At the r2SCAN meta-GGA level, oxygen vacancy near the a-La2O3/a-SiO2 interface (at a depth of 2.9 Å in amorphous La2O3 from interface 2, 4-fold coordinated by La) (remark: one site in one model; the glass itself may hold the carrier; includes a wider rearrangement of the stack; the carrier is trapped on other atoms nearby; not converged with the cell's size; a lower structure may be missing; the same calculation in HSE06 missed its lab check) shows a (+2/+1) charge transition level above the VBM of amorphous La2O3 of 3.10 eV.